Simulation summary

| formula | symmetry | system | theory | remark | result | lab value |
|---|---|---|---|---|---|---|
| BaLa | P-6m2 | - | GGA-PBEsol | - | average volume per atom 42.2 A^3/atom | - |
| Ta5W | Cmmm | - | r²SCAN | - | intrinsic resistivity at 300 K 16.5 μΩ-cm | - |
| LaIrGa3 | I4mm | - | GGA-PBEsol | - | min. optical phonon freq. at Γ (imag. as negative) 61.80 1/cm; 300 K lattice-scattering resistivity in the basal plane 28.31 μΩ-cm; ρ_ph(300 K) along c 54.75 μΩ-cm; EPC constant λ 0.721; electron mean free path λ (300 K) 4.269 nm | - |
| δ′-niobium mononitride | - | +1.6% uniaxial deformation along [0001] | GGA-PBEsol | - | intrinsic resistivity at 300 K 16.5 μΩ-cm | unstrained NbN (phase not stated): resistivity 58 μΩ cm |
| La2YO3 | P-3m1 | under biaxial strain of -2.4% in the (0001) plane | rSCAN | - | electronic DOS in a window of about ±0.2 eV centered on the Fermi energy 0.450 states/eV per atom; energy relative to the unstrained structure 9.628 meV/atom; mean in-plane normal stress in the tension-positive convention -4.295 GPa | - |
| Hf2Zn | I4/mmm | - | GGA-PBEsol | - | electronic DOS in a window of about ±0.2 eV centered on the Fermi energy 0.750 states/eV per atom; mean magnitude of the group velocity on the Fermi surface 3.901 10⁵ m/s; orientationally averaged unscreened plasma frequency 4.329 eV; ab-plane unscreened plasma frequency 4.709 eV; Drude plasma frequency for light polarized along c 3.447 eV; orientation-averaged ρλ product 12.12 10⁻¹⁶ Ω m² | - |
| Gd3ScO | Pm-3m | +2.4% biaxial strain in the (001) plane | HSE | not the ground state | average volume per atom 25.3 A^3/atom | - |
| ordered Cd0.75Hg0.25S0.5Se0.5 | R3m | - | HISS | without LO-TO splitting | highest Γ-point phonon frequency 295 1/cm | - |
| MoVS3Se | P3m1 | - | SCAN+rVV10 | - | net magnetization 0.16 μ_B/atom | - |
| CsCl-type PdAl | - | under biaxial strain of +1.2% in the (001) plane | r2SCAN+rVV10 | doubtful: the k-mesh, or the interpolation on it, may be too coarse | average volume per atom 14.2 A^3/atom | - |
| La2YCu3O6 | C2/m | - | PBEsol+U | doubtful | orientationally averaged effective hole mass (harmonic average) 3.528 m_0 | - |
| Ba2AgMg | Amm2 | - | r²SCAN | - | average volume per atom 40.6 A^3/atom | - |